DFT results

DFT-r2SCAN predicts that InAu5Sc6 (#71) has an elastic constant (C11) of 171 GPa, an elastic constant (C12) of 91.9 GPa, an elastic constant (C13) of 64.3 GPa, an elastic constant (C22) of 138 GPa, an elastic constant (C23) of 89.9 GPa and an elastic constant (C33) of 167 GPa.
DFT-r2SCAN predicts that Zr3Ni4Bi2Sb2 (I-42m) has an elastic constant (C11) of 206 GPa, an elastic constant (C12) of 64.6 GPa, an elastic constant (C13) of 65.0 GPa, an elastic constant (C33) of 200 GPa, an elastic constant (C44) of 58.2 GPa and an elastic constant (C66) of 61.9 GPa.
DFT-r2SCAN predicts that Ba2MgAg4Ga3 (P-4m2) has an elastic constant (C11) of 69.6 GPa, an elastic constant (C12) of 33.8 GPa, an elastic constant (C13) of 47.4 GPa, an elastic constant (C33) of 50.9 GPa, an elastic constant (C44) of 20.8 GPa and an elastic constant (C66) of 4.3 GPa.
DFT-r2SCAN predicts that GaIrNiMn (#119) has an elastic constant (C11) of 283 GPa, an elastic constant (C12) of 125 GPa, an elastic constant (C13) of 182 GPa, an elastic constant (C33) of 262 GPa, an elastic constant (C44) of 120 GPa and an elastic constant (C66) of 97.2 GPa.
r²SCAN+rVV10 predicts that Cd2SrAs2 (#164) has an elastic constant (C11) of 109 GPa, an elastic constant (C12) of 35.6 GPa, an elastic constant (C13) of 30.3 GPa, an elastic constant (C33) of 89.7 GPa, an elastic constant (C44) of 28.7 GPa and an elastic constant (C14) of 3.4 GPa.
DFT-r2SCAN gives moganite-type AlPO4 (P2/c) an elastic constant (C46) of -1.8 GPa.
DFT-r2SCAN gives SmB3O6 (C2/c) an elastic constant (C11) of 205 GPa, an elastic constant (C12) of 74.7 GPa, an elastic constant (C13) of 115 GPa, an elastic constant (C22) of 247 GPa, an elastic constant (C23) of 127 GPa and an elastic constant (C33) of 235 GPa.
r²SCAN+rVV10 gives TiS3 (#11) an elastic constant (C44) of 21.0 GPa, an elastic constant (C55) of 9.7 GPa, an elastic constant (C66) of 35.1 GPa, an elastic constant (C15) of -0.4 GPa, an elastic constant (C25) of 0.5 GPa and an elastic constant (C35) of 1.4 GPa.
DFT-r2SCAN predicts that CoFeSrP2 (#119) has an elastic constant (C11) of 246 GPa, an elastic constant (C12) of 65.2 GPa, an elastic constant (C13) of 59.6 GPa, an elastic constant (C33) of 124 GPa, an elastic constant (C44) of 49.2 GPa and an elastic constant (C66) of 108 GPa.
r²SCAN+U+rVV10 predicts that Tl4CrI6 (Cccm) has an elastic constant (C44) of 13.7 GPa, an elastic constant (C55) of 11.5 GPa and an elastic constant (C66) of 7.3 GPa.
DFT-r2SCAN gives Ca2PdAu6 (P-3m1) an elastic constant (C11) of 146 GPa, an elastic constant (C12) of 83.1 GPa, an elastic constant (C13) of 83.6 GPa, an elastic constant (C33) of 131 GPa, an elastic constant (C44) of 9.9 GPa and an elastic constant (C14) of 7.2 GPa.
r²SCAN+rVV10 predicts that RhBi2 (P-1) has an elastic constant (C11) of 60.1 GPa, an elastic constant (C12) of 29.4 GPa, an elastic constant (C13) of 28.3 GPa, an elastic constant (C22) of 106 GPa, an elastic constant (C23) of 35.9 GPa and an elastic constant (C33) of 110 GPa.